Simulation summary

1. gaseous SeHMe, name: hydrido(methyl)selenium: binary-encounter-Bethe (BEB) theory on G0W0 levels//ωB97X-D3(BJ) (remark: not checked against measurements) electron-impact total ionization cross section (TICS) at 10 eV 0.265 Å², electron-impact total ionization cross section (TICS) at 12 eV 0.786 Å², electron-impact total ionization cross section (TICS) at 15 eV 1.86 Å², electron-impact total ionization cross section (TICS) at 20 eV 3.85 Å², electron-impact total ionization cross section (TICS) at 30 eV 6.40 Å², electron-impact total ionization cross section (TICS) at 50 eV 8.09 Å²
2. amorphous HfF4, ligand transfer F* + Zn(CH3)2 → CH3* + ZnF(CH3), which hands CH3 to a top Hf atom (originally bonded to 6 F), 1.39 nm² cell: transition-state theory on rev-vdW-DF2//r2SCAN+rVV10 (remark: r2SCAN+rVV10 missed its lab check on barriers; one site of one small amorphous model; the products lie above the transition state) log10 of the reaction rate per free site (s⁻¹) from the gas at 1 Torr and 150 °C 2.6, log10 of the reaction rate per free site (s⁻¹) from the gas at 1 Torr and 250 °C 2.2, log10 of the reaction rate per free site (s⁻¹) from the gas at 1 Torr and 350 °C 2.0, log10(k/s⁻¹) from the start of the reaction path at 150 °C 11.3, log10(k/s⁻¹) from the start of the reaction path at 250 °C 11.5, log10(k/s⁻¹) from the start of the reaction path at 350 °C 11.7